According to DFT-r2SCAN, the O atom (of those within 4 Å) whose 1s level changes most at interstitial H (charge -1) in amorphous indium gallium zinc oxide with an atomic ratio of In:Ga:Zn = 3:1:1 (remark: such values missed their lab check; a learned potential made the glass; some sites aren't minima in HSE06; some sites include a lasting rearrangement of the glass; most sites probably have a lower form) has an average magnitude of C_Q = e²qQ/h for ¹⁷O over the 3 sites with a bonding environment of 3 In and 1 Zn of 3.69 MHz, a ¹⁷O quadrupole coupling constant magnitude C_Q averaged over the 5 sites where the ¹⁷O bonds to 4 In of 2.60 MHz, an average magnitude of C_Q = e²qQ/h for ¹⁷O over the 3 sites with a bonding environment of 1 In and 2 Ga of 4.56 MHz and a magnitude of the ¹⁷O quadrupole coupling constant C_Q (e²qQ/h), mean of 3 sites bonded to 1 In, 1 Ga and 1 Zn of 4.47 MHz. According to LAK on r²SCAN geometries, the O atom (of those within 4 Å) whose 1s level changes most at an O vacancy holding one H (charge -1; with two electrons trapped on metals) in amorphous indium gallium zinc oxide with an atomic ratio of In:Ga:Zn = 4:1:1 (remark: such values missed their lab check; a learned potential made the glass; most sites may ionize in a larger cell; some sites aren't minima in HSE06; some sites include a lasting rearrangement of the glass; most sites are probably less stable than at charge +1) has an average magnitude of C_Q = e²qQ/h for ¹⁷O over the 5 sites with a bonding environment of 3 In and 1 Ga of 2.50 MHz and a ¹⁷O quadrupole coupling constant magnitude C_Q averaged over the 3 sites where the ¹⁷O bonds to 4 In of 2.15 MHz. At the DFT-r2SCAN level, the O atom (of those within 4 Å) whose 1s level changes most at an O vacancy holding one H (charge -1; with two electrons trapped on metals) in amorphous indium gallium zinc oxide with an atomic ratio of In:Ga:Zn = 10:1:1 (remark: such values missed their lab check; a learned potential made the glass; most sites may ionize in a larger cell; some sites aren't minima in HSE06; some sites include a lasting rearrangement of the glass; most sites are probably less stable than at charge +1) shows a ¹⁷O quadrupole coupling constant magnitude C_Q averaged over the 4 sites where the ¹⁷O bonds to 3 In of 4.60 MHz, an average magnitude of C_Q = e²qQ/h for ¹⁷O over the 3 sites with a bonding environment of 3 In and 1 Zn of 2.12 MHz and a ¹⁷O quadrupole coupling constant magnitude C_Q averaged over the 3 sites where the ¹⁷O bonds to 4 In of 2.63 MHz. According to LAK on r²SCAN geometries, a hydroxyl's O at interstitial H (charge -1; with two electrons trapped on metals) in amorphous In-Ga mixed oxide with a molar In-to-Ga ratio of 2:1 (remark: such values missed their lab check; a learned potential made the glass; most sites may ionize in a larger cell; some sites aren't minima in HSE06; some sites include a lasting rearrangement of the glass; most sites are probably less stable than at charge +1) has a ¹⁷O quadrupole coupling constant magnitude C_Q averaged over the 14 sites where the ¹⁷O bonds to 3 In of 5.24 MHz and an average magnitude of C_Q = e²qQ/h for ¹⁷O over the 4 sites with a bonding environment of 1 In and 1 Ga of 6.02 MHz.